First-principles data

formula	space group	system	theory	ionization potential [eV]
Zn₂OS	I-42d, tetragonal	(1 1 0) facet, 5.2 Å film	DFT (PBEsol)	6.1